Simulation summary

Compound, Symmetry, Case, Functional, Remark, Result
Cd2 Hg1 Te6 Zn3, P3m1, -, MACE-MPA-0 (machine-learned potential), -, lowest optical phonon at the zone centre (negative if imaginary) 18.64 cm⁻¹
Al3 C1, R-3m, -, BEEF-vdW, -, density of states within about 0.2 eV of the Fermi level 0.241 states/eV per atom; mean Fermi velocity 8.760 10⁵ m/s
Si2STeSe2, Cm, -, vdW-DF2, -, highest zone-centre vibration of the computed cell 486.5 cm⁻¹; energy of mixing from Si2SSe3 and Si2STe3 in the Cm structure 8.263 meV/atom
Ag1 Pd1 Zn3, C2/c, -, r²SCAN+D3(BJ)+SOC, -, density of states within about 0.2 eV of the Fermi level 0.266 states/eV per atom
PtNi5, P-6m2, +0.75% biaxial strain in the (0001) plane, HSE, -, computed band gap 0.00 eV
B2 Ga2 In1 Sb5, R3m, -, r²SCAN+SOC, -, density of states within about 0.2 eV of the Fermi level 0.073 states/eV per atom
Au3 Cd2, I4/mmm, -, r²SCAN, -, lowest optical phonon at the zone centre (negative if imaginary) 47.54 cm⁻¹
Cd1 Mg4 S4 Se1, I-4m2, -, SevenNet-0 (machine-learned potential), without LO-TO splitting, top optical phonon 350 cm-1
HfTiInN, P-3m1, -, MACE-MPA-0 (machine-learned potential), without LO-TO splitting, top optical phonon 470 cm-1
Au1 F1 Rb2, R-3m, -, SG4, -, mean electron mass 0.45 m_e
Cr1 Fe1 Ir2, I-4m2, -, DFT-LDA, -, net moment 0.00 μB/atom
O6 Pb1 Sr1 W1, P312, -, GGA-PBEsol, -, elastic Debye temperature 284.1 K